{"formula": "AgAlSnS₄", "sg": "I-4, No. 82", "case": "+0.8% biaxial strain in the (001) plane", "xc": "DFT-r2SCAN", "unit-cell edge length a [Å]": 5.834, "lattice parameter c [Å]": 10.00, "density [g/cc]": 3.725, "average nearest-neighbor distance ⟨d_NN⟩ [Å]": 2.326, "minimum distance from Sn to its nearest neighbors [Å]": 2.417, "longest Sn–neighbour distance in the first coordination sphere [Å]": 2.417}
{"formula": "LaPdZn₂Al", "sg": "Imm2, No. 44", "xc": "DFT-PBEsol", "unit-cell edge length a [Å]": 4.085, "b [Å]": 4.281, "lattice parameter c [Å]": 10.97, "density [g/cc]": 6.979, "average nearest-neighbor distance ⟨d_NN⟩ [Å]": 2.654}
{"formula": "Cd₂SeTe", "sg": "P-4m2, No. 115", "case": "-1.5% uniaxial strain along [001]", "xc": "DFT-r2SCAN", "unit-cell edge length a [Å]": 4.525, "lattice parameter c [Å]": 6.232, "density [g/cc]": 5.615, "average nearest-neighbor distance ⟨d_NN⟩ [Å]": 2.717, "minimum distance from Te to its nearest neighbors [Å]": 2.812, "longest Te–neighbour distance in the first coordination sphere [Å]": 2.812}
{"formula": "Zr₃Co₄Ge₄", "sg": "Immm, No. 71", "xc": "DFT-r2SCAN", "unit-cell edge length a [Å]": 3.829, "b [Å]": 6.587, "lattice parameter c [Å]": 12.89, "density [g/cc]": 8.173, "average nearest-neighbor distance ⟨d_NN⟩ [Å]": 2.483, "minimum distance from Ge to its nearest neighbors [Å]": 2.375}
{"formula": "Hf₃Zn₂In", "sg": "P4/mmm, No. 123", "case": "-0.5% uniaxial strain along [001]", "xc": "DFT-r2SCAN", "unit-cell edge length a [Å]": 3.045, "lattice parameter c [Å]": 12.22, "density [g/cc]": 11.44, "average nearest-neighbor distance ⟨d_NN⟩ [Å]": 2.889, "minimum distance from In to its nearest neighbors [Å]": 3.045, "longest In–neighbour distance in the first coordination sphere [Å]": 3.169}
{"formula": "CuInAl₃GaO₈", "sg": "R3m, No. 160", "xc": "DFT-r2SCAN", "unit-cell edge length a [Å]": 5.803, "lattice parameter c [Å]": 14.59, "density [g/cc]": 5.351, "average nearest-neighbor distance ⟨d_NN⟩ [Å]": 1.933}
{"formula": "RbK₃N₄F₂", "sg": "Cm, No. 8", "case": "at 15 GPa", "xc": "DFT-r2SCAN", "unit-cell edge length a [Å]": 14.12, "b [Å]": 3.085, "lattice parameter c [Å]": 6.582, "density [g/cc]": 3.480, "average nearest-neighbor distance ⟨d_NN⟩ [Å]": 1.950, "minimum distance from Rb to its nearest neighbors [Å]": 2.580}
{"formula": "Ba₂PtO₄", "sg": "Pbam, No. 55", "xc": "DFT-HSE06", "unit-cell edge length a [Å]": 6.430, "b [Å]": 10.35, "lattice parameter c [Å]": 3.369, "density [g/cc]": 7.906, "average nearest-neighbor distance ⟨d_NN⟩ [Å]": 2.206}